In2NP (P3m1), C dopant on a P site (site 1 of 2), 1/8 substitution
functional: HSE06
remark: doubtful: it includes the strain energy of another functional's geometry
energy of substitution: 2.79 eV